First-principles data

formula	symmetry	case	functional	remark	result
Hf2SnSSe5	Cm, No. 8	-	HSE06+D3	-	computed band gap 0.83 eV
SrNiCu2	R-3m	(11-20) surface, 8.2 Å film	GGA-PBEsol	-	computed band gap 0.00 eV
WMo2S6	Cm	sheet, 2 layers	r2SCAN+D3(BJ)	-	average nearest-neighbour interatomic distance 2.400 angstrom; geometric thickness (center to center of the outermost atoms) 9.294 angstrom; mean interlayer spacing ⟨d⟩ 6.183 angstrom
Fe6CSi2	P-62m	As substituting for Si, 1 in 6	HSE12s	-	total spin moment per cell 57.2 Bohr magnetons; maximum site-projected spin moment 3.357 Bohr magnetons
2H-BaNiO3	P63/mmc	Re substituting for Ni, 1 in 6	r2SCAN+rVV10	-	substitution energy -2.37 eV
HgZn2SeTe2	P1, No. 1	neutral Se monovacancy (V_{Se}) (site 1 of 2), calculated in a cell of 24 atoms	vdW-DF3-opt1	-	computed width of the largest electronic gap close to EF 0.554 eV; computed occupied-unoccupied gap 0.554 eV
HfSn2S2TeSe3	Cm, No. 8	-	LDA	doubtful: it includes the strain energy of another functional's geometry	ΔE_mix vs. Cm HfSn2S2Se4 and Cm HfSn2S2Te4 -4.038 meV/atom
MgLaPt4Al2	R-3m	Ga substituting for Al, 1 in 8	HSE06	-	substitution energy 0.62 eV